Computed values

When the dissociation of YCl3 into YCl2 and Cl in the gas phase is calculated with B2GP-PLYP-D3(BJ)//ωB97X-D3(BJ) (remark: not checked against measurements), the bond cleavage energy at 0 K is 5.23 eV. When the gas-phase dissociation ZrOBr2 → ZrOBr + Br is calculated with ωB97M-V//ωB97X-D3(BJ) (remark: not checked against measurements), the bond cleavage energy at 0 K is 4.39 eV. When the gas-phase dissociation dmae → (CH3)2NCH2CHO + H (parent molecule: 2-dimethylaminoethoxyl radical) is calculated with PBE0-D3(BJ)//ωB97X-D3(BJ) (remark: not checked against measurements), the bond cleavage energy at 0 K is 0.95 eV. When the gas-phase dissociation Et2S → CH3CH2S + C2H5 (parent molecule: diethyl sulfide) is calculated with r2SCAN-D4//ωB97X-D3(BJ) (remark: not checked against measurements), the bond cleavage energy at 0 K is 2.77 eV. When the gas-phase dissociation HfMe(NMe2) → Hf(NMe2) + CH3 is calculated with PBE0-D3(BJ)//ωB97X-D3(BJ) (remark: not checked against measurements; the spin-orbit correction may lower a closed shell slightly too much), the bond cleavage energy at 0 K is 2.97 eV. When the gas-phase dissociation GaMe(NEt2) → Ga(NEt2) + CH3 is calculated with B2GP-PLYP-D3(BJ)//ωB97X-D3(BJ) (remark: not checked against measurements), the bond cleavage energy at 0 K is 1.05 eV. When the gas-phase dissociation nBuNH2 → CH3CH2CH2CHNH2 + H (parent molecule: butylamine) is calculated with PBE0-D3(BJ)//ωB97X-D3(BJ) (remark: not checked against measurements), the bond cleavage energy at 0 K is 3.71 eV. When the gas-phase dissociation SeMe(vinyl) → SeMe + C2H3 is calculated with CCSD(T)//ωB97X-D3(BJ) (remark: not checked against measurements), the bond cleavage energy at 0 K is 3.11 eV. We ran r2SCAN-D4//ωB97X-D3(BJ) on the gas-phase dissociation InF3(py) → InF3 + pyridine (py: pyridine) (remark: not checked against measurements) and found that its bond cleavage energy at 0 K is 1.61 eV. We ran B2GP-PLYP-D3(BJ)//ωB97X-D3(BJ) on homolytic cleavage of the Ni–F bond in gaseous NiF (remark: not checked against measurements) and found that its bond cleavage energy at 0 K is 4.33 eV. We ran B2GP-PLYP-D3(BJ)//ωB97X-D3(BJ) on homolytic cleavage of the La–H bond in gaseous LaH (remark: not checked against measurements; includes a large, rough spin-orbit shift; spin-contaminated; an atom's spin-orbit lowering may be too small) and found that its bond cleavage energy at 0 K is 2.59 eV. We ran CCSD(T)//ωB97X-D3(BJ) on the gas-phase dissociation RhMe(CO)3 → Rh(CO)3 + CH3 (remark: not checked against measurements) and found that its bond cleavage energy at 0 K is 2.49 eV.